We ran GGA-PBEsol on the band of the O-H stretch of weakly hydrogen-bonded OH bonded to Si (the lower in wavenumber of 2 such; one mode per cell) at the reacting site after the step O-SiMe3* + ZnEt2 → O-ZnEt* + SiMe3Et (earlier: SiMe3(NMe2) binds at O-H and loses NMe2 as HNMe2) on α-cristobalite SiO2(101) with 4.9 single silanols per nm² (1.6 nm² cell) (remark: not checked against measurements; the product may have lower forms) and found that its infrared intensity (per cell, field normal to the surface) is 0.1 km/mol.